DFT results

Ba4CuInS6 in #14; r2SCAN+rVV10 shifted to the HSE06 gap; static refractive index n(0) 2.26; high-frequency dielectric constant ε_∞ 5.10; refractive index at 589 nm 2.38; birefringence in the long-wavelength limit 0.038; birefringence Δn at 589 nm 0.047; threshold energy for direct absorption of 1 per micrometer 2.83 eV
LiLuTeS in #156; r2SCAN+rVV10 shifted to the HSE06 gap; static refractive index n(0) 2.42; high-frequency dielectric constant ε_∞ 5.85; refractive index at 589 nm 2.58; birefringence in the long-wavelength limit 0.189; birefringence Δn at 589 nm 0.265; threshold energy for direct absorption of 1 per micrometer 3.58 eV
Hf(CN2)2 in #60; r2SCAN shifted to the HSE06 gap; static refractive index n(0) 2.01; high-frequency dielectric constant ε_∞ 4.04; refractive index at 589 nm 2.10; birefringence in the long-wavelength limit 0.595; birefringence Δn at 589 nm 0.688; V_d 15
C14H14FNO2 in P-1; r2SCAN+rVV10 shifted to the HSE06 gap; static refractive index n(0) 1.71; high-frequency dielectric constant ε_∞ 2.92; refractive index at 589 nm 1.74; birefringence in the long-wavelength limit 0.160; birefringence Δn at 589 nm 0.178; V_d 33